Computed values

Task: estimate the r²SCAN+U result for rhombohedral Ni5Ba6O15 [R32, No. 155] (at 300 K).
Answer: lattice thermal conductivity κ_L in the a direction 1.9 W/(m K), b-axis lattice thermal conductivity 1.9 W/(m K) and lattice part of the thermal conductivity along c 2.5 W/(m K)

Q: What does r²SCAN+U give for trigonal UCr2O6 [P-31m, No. 162] (at 600 K)?
A: The lattice thermal conductivity κ_L in the a direction is 11 W/(m K), the b-axis lattice thermal conductivity is 11 W/(m K) and the lattice part of the thermal conductivity along c is 12 W/(m K).

Q: What does r2SCAN give for orthorhombic Be2Zn2K2Si3O11 [Imma, No. 74] (at 300 K)?
A: The lattice thermal conductivity κ_L in the a direction is 3.3 W/(m K), the b-axis lattice thermal conductivity is 2.5 W/(m K) and the lattice part of the thermal conductivity along c is 1.9 W/(m K).

Task: estimate the r²SCAN+rVV10 result for monoclinic Ga2SrBa2As4 [C2/m, No. 12] (at 300 K).
Answer: lattice thermal conductivity κ_L in the a direction 1.5 W/(m K), b-axis lattice thermal conductivity 2.7 W/(m K) and lattice part of the thermal conductivity along c 1.3 W/(m K)